First-principles data

compound	symmetry	system	theory	remark	F–S separation in the most stable configuration found [Å]
copper (Cu)	Fm3̄m	substitutional F-S pair (both on Cu sites), 108-site supercell	DFT-r2SCAN	the two sharing one site, which wasn't tried, may be lower	2.91